Computed values

At the DFT-r2SCAN level, Co on Al's site in ScAl7N8 (Cm) (an ordered alloy, on the 2a site with 4 N neighbours at a mean 1.91 Å) (remark: this charge state isn't settled) shows a Bader charge of the Co atom (defect charge +2) of 1.31 e.
According to DFT-r2SCAN, Co on Hf's site in monoclinic HfO2 (P21/c) (remark: this charge state isn't settled) has a Bader charge of the Co atom (defect charge 0) of 1.67 e.
At the DFT-r2SCAN level, a cobalt interstitial in wurtzite AlN (remark: this charge state isn't settled) shows a Bader charge of the Co atom (defect charge +2) of 0.79 e.
According to r²SCAN+rVV10, a top Co atom (originally bonded to 5 O) carrying 1 HCOO (the surface has 1 H on its O atoms) on bare (100) facet of CoO (1.42 nm² surface cell) has a Bader charge of the Co atom of 1.34 e, a total Bader charge of the ligands of -0.76 e, an outward displacement of the Co atom of 0.13 Å, a length of the Co atom's shortest bond to the surface of 2.06 Å and a number of the Co atom's remaining bonds to the surface of 4.
According to r²SCAN+rVV10, a top Co atom (originally bonded to 5 Cl) carrying 1 Me2amd (the surface has 1 Cl fewer; Me2amd = N,N'-dimethylacetamidinate) on CoCl2(10-14) (1.49 nm² surface cell) (remark: another spin state is close in energy) has a Bader charge of the Co atom of 1.20 e, a total Bader charge of the ligands of -0.43 e, an outward displacement of the Co atom of 0.21 Å, a length of the Co atom's shortest bond to the surface of 2.36 Å and a number of the Co atom's remaining bonds to the surface of 4.
At the DFT-r2SCAN level, cobalt on the silicon site in 4H-SiC (P63mc, hexagonal) (Wyckoff 2b site, 4-fold coordinated by C, mean neighbour distance 1.89 Å) (remark: this charge state isn't settled) shows a Bader charge of the Co atom (defect charge -1) of 0.86 e.
According to r²SCAN+rVV10, the added Co atom (originally bonded to 3 Co) carrying 2 Cl on Co(0001) + adatom (1.31 nm² surface cell) has a Bader charge of the Co atom of 0.52 e, a total Bader charge of the ligands of -1.16 e, an outward displacement of the Co atom of 0.08 Å, a length of the Co atom's shortest bond to the surface of 2.28 Å and a number of the Co atom's remaining bonds to the surface of 4.
According to DFT-r2SCAN, a cobalt interstitial in B20 RuSi (remark: this charge state isn't settled) has a Bader charge of the Co atom (defect charge 0) of -1.30 e.
At the DFT-r2SCAN level, cobalt on the gallium site in monoclinic GaAl7N8 (Cm, monoclinic) (chemically ordered alloy) (remark: this charge state isn't settled) shows a Bader charge of the Co atom (defect charge +1) of 1.46 e.
At the DFT-r2SCAN level, a cobalt interstitial in zincblende GaAs shows a Bader charge of the Co atom (defect charge +1) of 0.43 e.
According to DFT-r2SCAN, Co on B's site in zinc-blende BP (F-43m) (remark: this charge state isn't settled) has a Bader charge of the Co atom (defect charge 0) of 0.09 e and a Bader charge of the Co atom (defect charge -1) of 0.05 e.
According to r²SCAN+rVV10, a cobalt interstitial in rhombohedral MoS2 has a Bader charge of the Co atom (defect charge +1) of 0.76 e, a Bader charge of the Co atom (defect charge 0) of 0.54 e and a Bader charge of the Co atom (defect charge -1) of 0.43 e.